Simulation summary

Task: estimate the WC result for Hf2Ti6C5 (space group R-3m) (remark: doubtful: it includes the strain energy of another functional's geometry).
Answer: Hf8C5–Ti8C5 mixing energy (R-3m endmembers as reference) 16.00 meV/atom

Q: What does revTPSS give for C5Hf7Ti (space group Cm) (remark: doubtful: it includes the strain energy of another functional's geometry)?
A: The Hf8C5–Ti8C5 mixing energy (R-3m endmembers as reference) is 12.98 meV/atom.